formula, space group, theory, mean imaginary dielectric constant ε₂ due to interband transitions at wavelengths of 800 to 2500 nm
Sr2Au7Sn, P-4m2, DFT-r2SCAN, 43
Ti2Ir3Zn, P4/mmm, DFT-r2SCAN, 22
Pd8BiTe2, C2/m, DFT-r2SCAN, 49
Sr2CoAsN, P4/mmm, DFT-r2SCAN, 4.8
Ba2MgAu, P4/mmm, DFT-r2SCAN, 17
CaY2In9, P4/mmm, DFT-r2SCAN, 44
NdNiO2, P4/mmm, r2SCAN+U, 4.5
Sc4Pd2Cu, R-3m, DFT-r2SCAN, 39
Sr2NiGe3, Pmm2, DFT-r2SCAN, 15
TiTa4Fe5, P4/mmm, DFT-r2SCAN, 25
Ag5AuZn6, Cmmm, DFT-r2SCAN, 7.1
PrIrP, I41md, DFT-r2SCAN, 26
Pd7Sn3, C2/m, DFT-r2SCAN, 33
Sc4Co3Ga, P4/mmm, DFT-r2SCAN, 18
Ta4VW5, P4/mmm, DFT-r2SCAN, 21
V3GaC2, P63/mmc, DFT-r2SCAN, 33
NiCo2Te6, P-31m, r2SCAN+rVV10, 27
HfZr5Zn4, P4/mmm, DFT-r2SCAN, 36
Sc4SnTe3, I4/mmm, r2SCAN+rVV10, 8.5
Sc5P3, P63/mcm, DFT-r2SCAN, 25
Ba2In2Sn2As, C2/m, DFT-r2SCAN, 22
NbZnGa, Amm2, DFT-r2SCAN, 37
Au3InSn2, I4/mmm, DFT-r2SCAN, 31
Nb4SnGeB2, P-6m2, DFT-r2SCAN, 31